Q: What does r2SCAN give for Au on Al's site in RuAl (Pm-3m)?
A: The Bader charge on Au is -0.58 e, the Au magnetic moment is 0.0 μ_B, the relaxation volume ΔV_rel is 5.0 Å^3, the closest Au-Ru contact is 2.62 Å and the closest Au-Al contact is 3.00 Å.

Q: What does r2SCAN give for an Au atom occupying an Ta site in amorphous Cu50Ta50 (mean over sites) (remark: a learned potential made the glass)?
A: The Bader charge of Au is -1.20 e, the Bader region volume of the Au atom is 20.7 Å^3, the atomic magnetic moment of Au is 0.0 μ_B and the shortest interatomic distance from Au is 2.57 Å.